Crystal, Space group, Case, Functional, Conduction band minimum below the vacuum level [eV]
MgCdTe2, "R3m, No. 160", "(11-20) face, 6.9 Å film", mBEEF, 3.50
MgTe, "Pmmn, No. 59", "(010) face, 21.0 Å film", LAK, 2.88